{"compound": "gaseous BrCl⁻", "system": "doublet, anion of: bromine monochloride", "method": "ωB97X-D3(BJ)", "zero-point vibrational energy (ZPVE) [eV]": 0.013, "harmonic frequency [cm^-1]": 212}
{"compound": "gaseous LuI3", "system": "name: lutetium triiodide", "method": "ωB97X-D3(BJ)", "zero-point vibrational energy (ZPVE) [eV]": 0.044}
{"compound": "gaseous Ti(O)H2⁻", "system": "doublet, anion of: dihydridooxotitanium", "method": "ωB97X-D3(BJ)", "zero-point vibrational energy (ZPVE) [eV]": 0.308}
{"compound": "gaseous Mg(OEt)2", "system": "name: diethoxomagnesium", "method": "ωB97X-D3(BJ)", "zero-point vibrational energy (ZPVE) [eV]": 3.821}
{"compound": "gaseous CF2ClBr⁻", "system": "doublet, anion of: bromochlorodifluoromethane", "method": "ωB97X-D3(BJ)", "zero-point vibrational energy (ZPVE) [eV]": 0.274, "ω_min (harmonic) [cm^-1]": 64, "highest harmonic frequency [cm^-1]": 1112}
{"compound": "gaseous SnH3(OiPr)⁻", "system": "doublet, anion of: trihydrido(isopropoxo)tin", "method": "ωB97X-D3(BJ)", "zero-point vibrational energy (ZPVE) [eV]": 3.114}
{"compound": "gaseous Zr(vinyl)4⁻", "system": "doublet, anion of: tetravinylzirconium", "method": "ωB97X-D3(BJ)", "zero-point vibrational energy (ZPVE) [eV]": 4.354}
{"compound": "gaseous CuCl(NH2)", "system": "name: amidochlorocopper", "method": "ωB97X-D3(BJ)", "zero-point vibrational energy (ZPVE) [eV]": 0.696, "ω_min (harmonic) [cm^-1]": 95, "highest harmonic frequency [cm^-1]": 3631}
{"compound": "gaseous WCl6", "system": "name: tungsten hexachloride", "method": "ωB97X-D3(BJ)", "zero-point vibrational energy (ZPVE) [eV]": 0.226, "ω_min (harmonic) [cm^-1]": 79, "highest harmonic frequency [cm^-1]": 438}
{"compound": "gaseous B(SMe)3⁻", "system": "doublet, anion of: tris(methanethiolato)borane", "method": "ωB97X-D3(BJ)", "remark": "the ion is at best metastable", "zero-point vibrational energy (ZPVE) [eV]": 3.274}
{"compound": "gaseous BCl2(OH)⁻", "system": "doublet, anion of: dichloro(hydroxy)borane", "method": "ωB97X-D3(BJ)", "remark": "the ion is at best metastable", "zero-point vibrational energy (ZPVE) [eV]": 0.518, "ω_min (harmonic) [cm^-1]": 201, "highest harmonic frequency [cm^-1]": 3903}
{"compound": "gaseous Ir(C4H6)⁺", "system": "singlet, cation of: (butadiene)iridium", "method": "ωB97X-D3(BJ)", "zero-point vibrational energy (ZPVE) [eV]": 2.445}
{"compound": "gaseous ZrCp(OH)2", "system": "name: (cyclopentadienyl)dihydroxozirconium", "method": "ωB97X-D3(BJ)", "zero-point vibrational energy (ZPVE) [eV]": 2.985}
{"compound": "gaseous Si(nPr)F3", "system": "name: trifluoro(propyl)silane", "method": "ωB97X-D3(BJ)", "zero-point vibrational energy (ZPVE) [eV]": 2.841}
{"compound": "gaseous AlH2(NHMe)", "system": "name: dihydrido(methylamido)aluminium", "method": "ωB97X-D3(BJ)", "zero-point vibrational energy (ZPVE) [eV]": 1.857}
{"compound": "gaseous GeH(NMe2)2⁻", "system": "singlet, anion of: bis(dimethylamido)hydridogermanium", "method": "ωB97X-D3(BJ)", "zero-point vibrational energy (ZPVE) [eV]": 4.604}
{"compound": "gaseous AlCl2(SH)⁻", "system": "doublet, anion of: dichloro(sulfanyl)aluminium", "method": "ωB97X-D3(BJ)", "zero-point vibrational energy (ZPVE) [eV]": 0.324, "ω_min (harmonic) [cm^-1]": 92, "highest harmonic frequency [cm^-1]": 2748}
{"compound": "gaseous AgCl(PH3)⁻", "system": "doublet, anion of: chloro(phosphine)silver", "method": "ωB97X-D3(BJ)", "zero-point vibrational energy (ZPVE) [eV]": 0.664, "ω_min (harmonic) [cm^-1]": 38, "highest harmonic frequency [cm^-1]": 2489}
{"compound": "gaseous AlCl(NMe2)2", "system": "name: chlorobis(dimethylamido)aluminium", "method": "ωB97X-D3(BJ)", "zero-point vibrational energy (ZPVE) [eV]": 4.568}
{"compound": "gaseous Rh(CO)2(NO)⁺", "system": "doublet, cation of: dicarbonyl(nitrosyl)rhodium", "method": "ωB97X-D3(BJ)", "zero-point vibrational energy (ZPVE) [eV]": 0.628, "ω_min (harmonic) [cm^-1]": 55, "highest harmonic frequency [cm^-1]": 2303}
{"compound": "gaseous GaH2Ph", "system": "name: dihydrido(phenyl)gallium", "method": "ωB97X-D3(BJ)", "zero-point vibrational energy (ZPVE) [eV]": 2.853}
{"compound": "gaseous SnF4(thf)⁻", "system": "doublet, in loosely held pieces, anion of: tetrafluoro(tetrahydrofuran)tin", "method": "ωB97X-D3(BJ)", "zero-point vibrational energy (ZPVE) [eV]": 3.417}
{"compound": "gaseous AlH2(vinyl)", "system": "name: dihydrido(vinyl)aluminium", "method": "ωB97X-D3(BJ)", "zero-point vibrational energy (ZPVE) [eV]": 1.507, "ω_min (harmonic) [cm^-1]": 158, "highest harmonic frequency [cm^-1]": 3197}
{"compound": "gaseous ZrS2", "system": "name: zirconium disulfide", "method": "ωB97X-D3(BJ)", "zero-point vibrational energy (ZPVE) [eV]": 0.079}